Calculated properties

crystal; symmetry; case; method; remark; result
Co2 Pt1; -; (001)-oriented film, thickness ~11 Å, Rh replacing the outermost Co atoms; DFT-LDA; doubtful; "density of states within about 0.2 eV of the Fermi level 1.634 states/eV per atom; spin polarisation near the Fermi level -25.44 %"
Br1 Cu1 O2; -; (11-20)-oriented film, roughly 9 angstroms thick, using the ordered phase's crystallographic axes; DFT (PBEsol); -; "density of states within about 0.2 eV of the Fermi level 0.759 states/eV per atom; spin polarisation near the Fermi level -1.04 %; largest spin moment on one atom 0.219 μB"
P3 Y2 Zr1(100) surface; I4/mmm; 9.7 Å thick film; r2SCAN meta-GGA; -; density of states within about 0.2 eV of the Fermi level 0.253 states/eV per atom
Co5 Fe2 Ti1; I4/mmm; -; DFT (PBEsol); -; "density of states within about 0.2 eV of the Fermi level 0.872 states/eV per atom; spin polarisation near the Fermi level -77.62 %; shear modulus (Hill average) 74.40 GPa; Young's modulus (Hill average) 200.7 GPa; elastic constant C11 342.5 GPa; elastic constant C12 109.5 GPa"
Mo2 Ta3 W1(100) surface; Cmmm; 9.2 Å thick film; HSE06 hybrid DFT; doubtful; density of states within about 0.2 eV of the Fermi level 0.660 states/eV per atom
Ir1 Nb1 Sr1(100) surface; P4/nmm; 6.8 Å thick film; r2SCAN meta-GGA; -; density of states within about 0.2 eV of the Fermi level 1.307 states/eV per atom
Rh5 Zn1; -; (101)-oriented film, around 10 Å thick, {331} surface in the parent cubic setting, substitutional Pt on the outermost Rh sites; DFT-LDA; -; density of states within about 0.2 eV of the Fermi level 1.253 states/eV per atom
Cu8Sn; I4/mmm; (001) surface, 5.6 Å film; r²SCAN+D3(BJ); -; density of states within about 0.2 eV of the Fermi level 0.389 states/eV per atom
In4 Ir3 Rh1; I4/mmm; -; DFT (PBEsol); -; density of states within about 0.2 eV of the Fermi level 0.512 states/eV per atom
Ir2 Ti3 Zn3(10-10) surface; P-62m; 18.1 Å thick film; r²SCAN+SOC; -; density of states within about 0.2 eV of the Fermi level 0.677 states/eV per atom
Mn3 N2(0001) surface; R-3c; 9.1 Å thick film; r²SCAN+rVV10; -; "density of states within about 0.2 eV of the Fermi level 0.519 states/eV per atom; spin polarisation near the Fermi level 8.01 %; largest spin moment on one atom 3.391 μB"
Mg1 N1 Sc2(11-20) surface; P6₃/mmc; 6.4 Å thick film; GAM; -; density of states within about 0.2 eV of the Fermi level 1.050 states/eV per atom
Ni3InAl2; P4/mmm; -; HSE06 hybrid DFT; -; density of states within about 0.2 eV of the Fermi level 0.258 states/eV per atom
HfMo2Ga2; P4/mbm; -; vdW-DF3-opt1; -; density of states within about 0.2 eV of the Fermi level 0.402 states/eV per atom
Ta4W; I4/m; (100) surface, 7.3 Å film; r²SCAN+SOC; -; density of states within about 0.2 eV of the Fermi level 0.934 states/eV per atom
Au1 Ga1 N2 Zr4(11-20) surface; P-6m2; 8.1 Å thick film; r2SCAN meta-GGA; -; density of states within about 0.2 eV of the Fermi level 0.580 states/eV per atom
Ga2 Rh2 Sr1(100) surface; P4/nmm; 8.7 Å thick film; r²SCAN+SOC; doubtful; density of states within about 0.2 eV of the Fermi level 0.389 states/eV per atom
Ca1 Cu2 Ge2 Sc1(11-20) surface; P-3m1; 4.2 Å thick film; DFT-LDA; -; density of states within about 0.2 eV of the Fermi level 0.648 states/eV per atom
La3 Pt1 Te2(100) surface; I4/mmm; 4.5 Å thick film; HSE06 hybrid DFT; doubtful; density of states within about 0.2 eV of the Fermi level 0.796 states/eV per atom
Ba1 P2 Pd2 Sr1; P-3m1; -; r²SCAN+SOC; -; density of states within about 0.2 eV of the Fermi level 0.598 states/eV per atom
Mg6 Pd5 Sn1(001) surface; Immm; 13.3 Å thick film; r²SCAN+D3(BJ)-ATM; doubtful; density of states within about 0.2 eV of the Fermi level 0.342 states/eV per atom
IrCo2AgAl4; R-3m; -; DFT (PBEsol); -; "density of states within about 0.2 eV of the Fermi level 0.647 states/eV per atom; shear modulus (Hill average) 32.56 GPa; Young's modulus (Hill average) 92.05 GPa; elastic constant C11 291.0 GPa; elastic constant C12 143.5 GPa; elastic constant C13 109.4 GPa"
Sc2ZrN3; -; (001) film, about 10 Å thick ({110} on the underlying cubic axes); HISS; -; density of states within about 0.2 eV of the Fermi level 0.268 states/eV per atom
Nb2MnPd; P4/mmm; -; BLYP; -; "density of states within about 0.2 eV of the Fermi level 0.766 states/eV per atom; mean Fermi velocity 3.209 10⁵ m/s"